{"formula": "Al2PAs", "sg": "P3m1", "case": "+3% uniaxial strain along [0001]", "xc": "GFN1-xTB (tight binding)", "elastic strain energy [meV atom⁻¹]": 7.133, "uniaxial stress σ (positive in tension) [GPa]": 3.529}
{"formula": "HgMg3Te4", "sg": "Amm2", "case": "-1% uniaxial strain along [001]", "xc": "GGA-PBEsol", "elastic strain energy [meV atom⁻¹]": 0.204, "uniaxial stress σ (positive in tension) [GPa]": -0.192}
{"formula": "RbIn4I5", "sg": "I4/m", "case": "+1.5% biaxial strain in the (001) plane", "xc": "GGA-PBEsol", "elastic strain energy [meV atom⁻¹]": 2.428, "⟨σ∥⟩ (tension positive) [GPa]": 0.600}
{"formula": "SiO2", "sg": "P6322", "case": "+2.25% shear deformation between [11-20] and [1-100]", "xc": "PET-OMat-S (machine-learned potential)", "elastic strain energy [meV atom⁻¹]": 0.617, "shear stress [GPa]": 0.718}
{"formula": "WO3", "sg": "P21/c", "case": "+1.2% shear deformation between [001] and [010]", "xc": "WC", "elastic strain energy [meV atom⁻¹]": 0.213, "shear stress [GPa]": 0.440}
{"formula": "CsCl-type PdAl", "case": "+1.12% shear deformation between [110] and [001]", "xc": "MACE-MPA-0 (machine-learned potential)", "elastic strain energy [meV atom⁻¹]": 0.431, "shear stress [GPa]": 0.861}
{"formula": "MgZrN2", "sg": "R-3m", "case": "(0001) in-plane biaxial strain of -3%", "xc": "r2SCAN+rVV10", "elastic strain energy [meV atom⁻¹]": 36.69, "⟨σ∥⟩ (tension positive) [GPa]": -17.81}
{"formula": "TiSiC2", "sg": "R3m", "case": "+1% strain along the [0001] axis, no transverse cell relaxation", "xc": "rSCAN", "elastic strain energy [meV atom⁻¹]": 1.338, "uniaxial stress σ (positive in tension) [GPa]": 3.815}
{"formula": "In3GaSbAs3", "sg": "Amm2", "case": "+1.2% biaxial strain in the (100) plane", "xc": "r²SCAN", "elastic strain energy [meV atom⁻¹]": 2.680, "⟨σ∥⟩ (tension positive) [GPa]": 1.248}
{"formula": "Ba2Tl2O5", "sg": "Ima2", "case": "(001) in-plane biaxial strain of -1.2%", "xc": "HSE", "elastic strain energy [meV atom⁻¹]": 2.215, "⟨σ∥⟩ (tension positive) [GPa]": -1.694}
{"formula": "SnCSi", "sg": "Imm2", "case": "(001)-plane biaxial strain: +2.4%, cell clamped out of plane", "xc": "CHGNet 0.3.0 (machine-learned potential)", "elastic strain energy [meV atom⁻¹]": 14.66, "⟨σ∥⟩ (tension positive) [GPa]": 5.282}
{"formula": "CaMg2Ag2", "sg": "I4/mmm", "case": "(100) in-plane biaxial strain of -1%", "xc": "HSE", "remark": "doubtful: the k-mesh, or the interpolation on it, may be too coarse", "elastic strain energy [meV atom⁻¹]": -0.308, "⟨σ∥⟩ (tension positive) [GPa]": 0.270}
{"formula": "YVO4", "sg": "I41/amd", "case": "+3% shear deformation between [001] and [100]", "xc": "GGA-PBEsol", "elastic strain energy [meV atom⁻¹]": 1.691, "shear stress [GPa]": 1.374}
{"formula": "CdSnSb2", "sg": "I-42d", "case": "(100) in-plane biaxial strain of +1.2%", "xc": "PET-MAD-S 1.6+D3(BJ) (machine-learned potential)", "elastic strain energy [meV atom⁻¹]": 1.352, "⟨σ∥⟩ (tension positive) [GPa]": 0.560}
{"formula": "Cu2HgZrSe2Te2", "sg": "Fmm2", "case": "+2% biaxial strain in the (100) plane", "xc": "r²SCAN", "elastic strain energy [meV atom⁻¹]": 5.470, "⟨σ∥⟩ (tension positive) [GPa]": 1.605}
{"formula": "Ba3As2P4N8O6", "sg": "P-1", "case": "+2.4% axial strain in the [001] direction", "xc": "TM", "elastic strain energy [meV atom⁻¹]": 3.637, "uniaxial stress σ (positive in tension) [GPa]": 3.762}